triclinic In3Mg3SiGe (space group P1, No. 1), (2,2) superlattice | GGA-PBE | mean distance from Ge to its 9 nearest neighbours: 2.958 Å
ScVSiGe (space group Pm), 1 + 1 superlattice | GGA-PBE | mean distance from Ge to its 9 nearest neighbours: 2.659 Å | mean distance from Si to its 9 nearest neighbours: 2.651 Å